Computed values

- TiNbVN3 (Imm2), +3% strain applied along the [100] axis: r²SCAN+rVV10 magnetic moment 0.28 μ_B/atom
- PbSiCSn (R3m): r²SCAN+rVV10 volume per atom 20.8 Å3/atom
- In2GaSbN4 (P3m1): MACE-MPA-0 (machine-learned potential) elastic stiffness coefficient c11 167.4 GPa, elastic stiffness coefficient c12 84.65 GPa, elastic stiffness coefficient c13 82.73 GPa, elastic stiffness coefficient c33 209.5 GPa, elastic stiffness coefficient c44 1.56 GPa
- CaMn4O8 (R-3m), -1% (0001) biaxial strain: PW91 magnetic moment 0.77 μ_B/atom